r²SCAN+rVV10 predicts that NaLi2ScBr6 (space group C2, No. 5) has a volume of 26.2 A^3/atom.

DFT-PBE gives Mn3CoB4 (space group Pm, No. 6) a volume of 8.2 A^3/atom.

DFT (r2SCAN) predicts that CoBrCl (space group Cc, No. 9) has a volume of 28.0 A^3/atom.

r²SCAN+rVV10 gives Mg(BH4)2 (magnesium borohydride) (space group P42nm, No. 102) a volume of 8.4 A^3/atom.